Compound  Space group  System  Functional  Remark  Result
(31-1)-oriented monoclinic lanthanum titanium oxide La₂Ti₃O₉ surface  C2/m  terminated by Ti₃O₆ over La₂O₃, from the bulk band edges  r2SCAN meta-GGA  -  E_vac − E_CBM 4.14 eV
defect chalcopyrite Ga₂S₄Zn  -  Cr incorporated on the Zn sublattice  r2SCAN with HSE06 band edges  -  transition level ε(2+/+) measured from the VBM 0.40 eV; transition level ε(2+/+) measured down from the CBM 3.15 eV; transition level ε(+/0) measured from the VBM 1.29 eV; transition level ε(+/0) measured down from the CBM 2.25 eV; transition level ε(0/-) measured from the VBM 2.57 eV; transition level ε(0/-) measured down from the CBM 0.97 eV
cubic strontium titanium oxide Sr₆TiO₈  Fm-3m  O self-interstitial  HSE06 hybrid DFT  -  transition level ε(+/0) measured from the VBM 0.75 eV; transition level ε(+/0) measured down from the CBM 4.00 eV; transition level ε(0/-) measured from the VBM 2.72 eV; transition level ε(0/-) measured down from the CBM 2.03 eV; transition level ε(-/2-) measured from the VBM 2.77 eV; transition level ε(-/2-) measured down from the CBM 1.98 eV
Ba2BiCoO6  I4/mmm  (101) surface, ending in half a plane of Bi over BaO2  r2SCAN meta-GGA  -  E_surf 0.82 J/m²
(103)-oriented tetragonal strontium iridium oxide Sr₂IrO₄ surface  I4₁/acd  terminated by SrO (out of Sr₂IrO₂) over O, SrIrO (out of Sr₂IrO₂), O, O, Sr₂IrO₂, O, O, Sr₂IrO₂ and O  r2SCAN meta-GGA  -  outward relaxation of surface Sr atoms relative to the slab center -0.09 Å; outward relaxation of surface O atoms relative to the slab center -0.17 Å
cubic Sc2O3  Ia-3  N on O's site next to Zr on Sc's site  r2SCAN meta-GGA  -  transition level ε(3+/2+) measured from the VBM 0.65 eV; transition level ε(2+/+) measured from the VBM 0.65 eV; transition level ε(+/0) measured from the VBM 0.94 eV; transition level ε(0/2-) measured from the VBM 4.64 eV
orthorhombic O₁₄P₅Sb  Pnma  S incorporated on the O sublattice, 8d site (0.01, 0.63, 0.16)  r2SCAN with HSE06 band edges  further charges may be stable  zero-phonon line for electron capture in charge state +1 4.48 eV; dFC (electron capture, initial charge state +1) 1.36 eV; ⟨ħω⟩ (e⁻ capture, initial q = +1) 82 meV; classical energy barrier to non-radiative electron capture by the defect in charge state +1 1.78 eV; PL peak position for radiative electron capture by the +1 charge state 3.12 eV; PL band width W(300 K) for electron capture by the +1 state 0.82 eV
monoclinic AsIn₃P₂  Cc  In vacancy, Wyckoff position 4a (0.01, 0.41, 0.01)  r2SCAN+rVV10 with HSE06 band edges  -  no-phonon line energy for hole trapping by the defect in charge state -3 0.76 eV; relaxation energy for hole capture in charge state -3 0.08 eV; free-to-bound emission peak (radiative hole capture, initial q = -3) 0.68 eV; PL band width W(300 K) for hole capture by the -3 state 0.15 eV
ferroelectric orthorhombic HfO₂  -  Sc-Sr pair (Sc_Hf–Sr_Hf)  HSE06 hybrid DFT  the host may rearrange around Sc_Hf–Sr_Hf(+2); shallow levels aren't counted  highest stable charge state q_max 2 e
Al2O3  C2/m  Au migration by the interstitial mechanism, θ-phase, charge +1  HSE06 hybrid DFT  -  migration energy barrier along the [0 1 0] direction 0.35 eV
scheelite-type DyNbO₄  -  Mg incorporated on the Dy sublattice  HSE06 hybrid DFT  4f levels left out  transition level ε(2+/+) measured from the VBM 0.83 eV; transition level ε(2+/+) measured down from the CBM 4.63 eV; transition level ε(+/-) measured from the VBM 1.18 eV; transition level ε(+/-) measured down from the CBM 4.28 eV
ZrSnS3  Pnma  (101) surface, ending in Sn over S and S  r2SCAN+rVV10  -  outward relaxation of surface Sn atoms relative to the slab center -0.17 Å
triclinic C₆H₈BaN₆O₈  P-1  -  r2SCAN+rVV10  -  calculated energy gap 5.02 eV
cubic barium zinc indium oxide Ba₃Zn₅In₂O₁₁  F-43m  neutral Zn vacancy, 16e (0.42, 0.42, 0.42), Zn-rich environment  r2SCAN meta-GGA  -  E_f 5.63 eV
CsErZnSe3  Cmcm  Er on Cs's site, in the growth that favours it most  r2SCAN+rVV10 with HSE06 band edges  -  defect formation energy at mid-gap 2.57 eV
alpha-quartz O₂Si  P3₂21  As incorporated on the Si sublattice  HSE06 hybrid DFT  -  transition level ε(+/-) measured from the VBM 4.39 eV; transition level ε(+/-) measured down from the CBM 3.39 eV
Bi₁₂Ti₀.₃₃₃Sn₀.₆₆₇O₂₀  I23  randomly mixed alloy  r2SCAN meta-GGA  -  mean first-shell distance R for Ti–O pairs 1.83 Å; mean first-shell distance R for Sn–O pairs 1.96 Å
Bi1.278In0.722Se3  R-3m  random alloy  r2SCAN+rVV10  -  ΔE_mix 4.1 meV atom⁻¹; enthalpic interaction parameter 0.045 eV per shared site; mass density 6.99 g/cc; (V − V_Vegard)/V_Vegard 0.5 %
(0001)-oriented rhombohedral CdIn₄SSb₄ surface  R3m  terminated by Sb over In, Sb, In, Sb, In and Sb  r2SCAN+rVV10  -  electron work function 5.70 eV
(010)-oriented monoclinic C₅H₆O₆U surface  P2₁/c  terminated by H over H, H, HC (out of H₃C), O, O (out of CO), half a layer of C, half a layer of C, half a layer of C, C (out of CO), 2 H (out of H₃C), 2 O and O  r2SCAN+rVV10  -  scalar surface stress ½ Tr f (positive if tensile) 0.3 N/m
(100)-oriented monoclinic strontium scandium antimonide Sr₃ScSb₃ surface  P2₁/c  terminated by SrSb over Sr  r2SCAN+rVV10  -  calculated surface band gap 1.26 eV
monoclinic C₆H₅Cu₂N₅  P2₁/c  self-localized electron  r2SCAN+rVV10  -  self-trapping energy EST 0.24 eV; level position below the CBM 0.50 eV; energy cost of the lattice distortion 0.26 eV; barrier height for site-to-site hopping 0.06 eV
monoclinic Cu₂In₂S₃Te  C2  Mg incorporated on the In sublattice  HSE06 hybrid DFT  -  transition level ε(0/-) measured from the VBM 0.04 eV; transition level ε(0/-) measured down from the CBM 1.00 eV
monoclinic calcium indium fluoride CaIn₂F₈  C2/m  F self-interstitial  r2SCAN with HSE06 band edges  -  N_unpaired (q = +1) 0.00; N_unpaired (q = 0) 1; N_unpaired (q = -1) 0.00